Calculated properties

* VCdRbF₆ in Imma, No. 74: PBE+U largest atomic spin magnetic moment 1.890 μ_B
* CrNaSe₂ in R-3m, No. 166, +1.5% shear strain between [0001] and [1-100]: PW91 largest atomic spin magnetic moment 3.033 μ_B, strain energy E_s 0.373 meV atom⁻¹, shearing stress 0.376 GPa; vs expt.: unstrained CrNaSe2 (R-3m): ordered moment 2.3 μB (for Cr, neutron diffraction)